At the PET-OMat-S (machine-learned potential) level, La₄RuAu in Cmmm, orthorhombic shows a formation energy of -0.34 eV/atom.
At the DFT (PBEsol) level, Al₅As₃Sb₂ in Imm2, orthorhombic shows a calculated band gap of 0.64 eV.